Computed values

monoclinic CoPt2NiSi4 [Pm], +3% biaxial strain in the (001) plane / PBE / longest distance from Pt to its first shell of neighbours 2.904 Å / strain normal to the (001) plane -2.705 %